the NaMgCuF6 (11-20) surface [P312] (film thickness 10.3 Å) was studied in HISS (remark: doubtful: the run may have ended in a false, metastable or unconverged electronic or spin state), where its total magnetic moment per atom equals 0.1 μB/atom.

the FePt2Ga (100) surface [I4/mmm] (film thickness 7.8 Å) was studied in HSE (remark: doubtful: the cells may be in different spin or electronic states, so their differences needn't come from the stated change), where its total magnetic moment per atom equals 1.0 μB/atom.

The (100) surface of CeTiGe [I4/mmm] (4.0 Å film) was studied in r²SCAN, where its total magnetic moment per atom equals 1.0 μB/atom.

TiCo5Al4 [P4/mmm] was studied in r²SCAN, where its total magnetic moment per atom equals 0.2 μB/atom.

the Fe2PtPdNi2 (110) surface [P4/mmm] (film thickness 5.6 Å) was studied in GGA-PBEsol, where its total magnetic moment per atom equals 1.4 μB/atom.

A slab model of the (010) surface of CoPt3Ni3 (about 7 Å thick, orientation given in the ordered crystal's axes, with gold in place of the outermost platinum) was studied in HSE, where its total magnetic moment per atom equals 0.8 μB/atom.

Within HSE, the La3CoGa3Ge2 (10-10) surface [P-62m] (film thickness 18.6 Å) is found to have a total magnetic moment per atom of 0.1 μB/atom.

RuCo2Ni2 [C2/m] was studied in HSE, where its total magnetic moment per atom equals 1.4 μB/atom.

Mn4Ga4AlIn3 [Imm2] was studied in r²SCAN (remark: not the ground state), where its total magnetic moment per atom equals 1.0 μB/atom.

the L21 TiMn2Ge (110) surface (film thickness 4.1 Å) was studied in r²SCAN (remark: doubtful), where its total magnetic moment per atom equals 1.0 μB/atom.

A slab model of the (100) surface of FePd2Cu (approximately 8 Å in thickness, {110}-oriented with respect to the parent tetragonal axes) was studied in HSE (remark: doubtful: the cells may be in different spin or electronic states, so their differences needn't come from the stated change), where its total magnetic moment per atom equals 1.0 μB/atom.

Within r²SCAN, BaMoF6 [R-3] is found to have a total magnetic moment per atom of 0.2 μB/atom.

MoCr3Rh4 [I4/mmm] was studied in GGA-PBEsol (remark: not the ground state), where its total magnetic moment per atom equals 0.1 μB/atom.

the ScFe4Si2 (001) surface [P4_2/mnm] (film thickness 3.7 Å) was studied in HISS, where its total magnetic moment per atom equals 1.9 μB/atom.

Within HSE, the (100) surface of MgSnFeF6 [C2] (5.3 Å film) is found to have a total magnetic moment per atom of 0.4 μB/atom.

Within HSE, the TiMnPtAl (110) surface [F-43m] (film thickness 4.2 Å) (remark: doubtful) is found to have a total magnetic moment per atom of 0.7 μB/atom.